ZrNbZn6 (space group P4/mmm) by r2SCAN => E_form -0.24 eV atom⁻¹
Cd2Zn4SeS5 (space group P1) by GW (G0W0 from PBEsol) => calculated VBM–CBM gap 2.38 eV
ordered Mg0.2Zn0.8Se0.2Te0.8 (space group Imm2), [001] axis strained by +2.4%, remaining dimensions unchanged by r2SCAN => E_strain 3.465 meV atom⁻¹, σ (uniaxial, tension positive) 1.616 GPa
CaRh3GaGe (space group P-6m2) by PBEsol (remark: without LO-TO splitting) => ω_max(Γ) 299 cm^-1